Simulation summary

[r2SCAN, from the Fermi surface] Ba3Pd2Bi2S (space group R-3m, rhombohedral): mean plasma frequency = 3.42 eV